Simulation summary

* hexagonal LiH (No. 194), carriers: holes: PBEsol, with the gap widened to HSE06's electronic permittivity with the gap widened to HSE06's 3.3, static permittivity with the gap widened to HSE06's 9.7
* hexagonal PbI$_{2}$ (No. 194), carriers: electrons: PBEsol, with the gap widened to HSE06's electronic permittivity with the gap widened to HSE06's 5.4, static permittivity with the gap widened to HSE06's 11.3
* tetragonal KLiTe (No. 129), carriers: electrons: PBEsol, with the gap widened to HSE06's electronic permittivity with the gap widened to HSE06's 4.1, static permittivity with the gap widened to HSE06's 8.2